crystal  space group  method  remark  result
Ba2GaBiP  P21/m, No. 11  r2SCAN+rVV10  metallic, and in good metals electrons carry most of the heat  bulk over shear modulus 1.92; longitudinal sound speed 2.88 km/s; transverse sound speed 1.60 km/s; mean sound speed 1.78 km/s; Debye temperature 162 K; minimum lattice thermal conductivity 0.32 W/(m K)
Sr3CoRu2O9  P-3m1, No. 164  HSE06  -  computed band gap 1.56 eV